First-principles data

Task: estimate the r2SCAN meta-GGA result for zirconium on the scandium site in ScPtGa intermetallic (Pnma, orthorhombic) (sublattice concentration 1/8).
Answer: substitution energy 0.42 eV

Q: What does MACE-MPA-0 (machine-learned potential) give for the gadolinium silver silicide GdAgSi (P-62m, hexagonal) (remark: without LO-TO splitting)?
A: The highest zone-center phonon is 259 cm-1.

Task: estimate the DFT (PBEsol) result for HfCo2Al5 intermetallic (I4/mmm, tetragonal) (remark: without LO-TO splitting).
Answer: highest zone-center phonon 386 cm-1

Q: What does PET-OMat-S (machine-learned potential) give for a neutral Ga vacancy (site 1 of 2) in InGa2Al4P7 (Imm2) (28-atom cell, from the pure elements)?
A: The formation energy is 2.88 eV.